Simulation summary

compound & space group & method & result \\
\hline
NiSbAs & Cc & DFT-r2SCAN & average volume per atom 20.4 Å³/atom \\
InGa3AsP3 & No. 38 & r2SCAN+rVV10 & crystal density 4.64 g/cm³; energy above the lowest-energy combination of other phases 62 meV atom⁻¹; atomisation energy per atom 3.59 eV per atom \\
AuThN & No. 139 & DFT-r2SCAN & heat of formation -1.39 eV per atom \\
Rb2SnF6 & No. 225 & DFT-r2SCAN & crystal density 4.03 g/cm³; energy above the lowest-energy combination of other phases 34 meV atom⁻¹; atomisation energy per atom 4.08 eV per atom \\